{"formula": "triclinic CuZr₅S₁₀", "sg": "P1", "xc": "r2SCAN", "formation energy [eV/atom]": -1.67}
{"formula": "monoclinic Mg₄Ni₂In₃", "sg": "C2/m", "xc": "r2SCAN", "formation energy [eV/atom]": -0.16}
{"formula": "Mn2Pt9Ga", "sg": "P4/mmm", "xc": "r2SCAN", "formation energy [eV/atom]": -0.49}
{"formula": "monoclinic La₆As₃P₂Te", "sg": "C2/m", "xc": "r2SCAN+rVV10", "formation energy [eV/atom]": -1.85}
{"formula": "K2SrMgSb2", "sg": "Pmc21", "xc": "r2SCAN+rVV10", "formation energy [eV/atom]": -0.86}
{"formula": "LiBa3SbO6", "sg": "R-3c", "xc": "r2SCAN", "formation energy [eV/atom]": -2.54}
{"formula": "tetragonal Ca₂Cu₃ZnGa₄", "sg": "P-4m2", "xc": "r2SCAN", "formation energy [eV/atom]": -0.36}
{"formula": "MgMnF5", "sg": "P21/c", "xc": "r2SCAN+U", "formation energy [eV/atom]": -3.20}
{"formula": "monoclinic Zn₃SbBr₃", "sg": "Pm", "xc": "r2SCAN+rVV10", "formation energy [eV/atom]": -0.62}
{"formula": "triclinic Cu₃Fe₄(PO₄)₆", "sg": "P-1", "xc": "r2SCAN+U", "formation energy [eV/atom]": -2.05}
{"formula": "monoclinic Pb₃VBr₂Cl₆", "sg": "C2/m", "xc": "r2SCAN+U+rVV10", "formation energy [eV/atom]": -1.28}
{"formula": "C20H12ClO2PS", "sg": "P-1", "xc": "r2SCAN+rVV10", "formation energy [eV/atom]": -0.10}
{"formula": "hexagonal TiNiIn", "sg": "P6₃/mmc", "xc": "r2SCAN", "formation energy [eV/atom]": -0.29}
{"formula": "monoclinic Y₆Bi₃SbTe₂", "sg": "C2/m", "xc": "r2SCAN+rVV10", "formation energy [eV/atom]": -1.35}
{"formula": "tetragonal YPtCuAl₂", "sg": "I4mm", "xc": "r2SCAN", "formation energy [eV/atom]": -0.82}
{"formula": "rhombohedral Sr₂Cu₁₅Ga₂", "sg": "R-3m", "xc": "r2SCAN", "formation energy [eV/atom]": -0.05}
{"formula": "tetragonal La₃Ag₂Zn", "sg": "P4/mmm", "xc": "r2SCAN", "formation energy [eV/atom]": -0.29}
{"formula": "monoclinic Mg₈NiAu₂", "sg": "C2/m", "xc": "r2SCAN", "formation energy [eV/atom]": -0.29}
{"formula": "triclinic PbCoHBP₂O₉", "sg": "P-1", "xc": "r2SCAN+U", "formation energy [eV/atom]": -2.18}
{"formula": "Na3Y3(BO3)4", "sg": "P63mc", "xc": "r2SCAN", "formation energy [eV/atom]": -2.99}
{"formula": "Hf4Ga3", "sg": "P6/mmm", "xc": "r2SCAN", "formation energy [eV/atom]": -0.49}
{"formula": "cubic Ra₂BiIrO₆", "sg": "Fm-3m", "xc": "r2SCAN", "formation energy [eV/atom]": -1.85}
{"formula": "orthorhombic Ti₆NbIr₅", "sg": "Cmmm", "xc": "r2SCAN", "formation energy [eV/atom]": -0.85}
{"formula": "alpha-MgPd₃", "sg": "I4/mmm", "xc": "r2SCAN", "formation energy [eV/atom]": -0.47}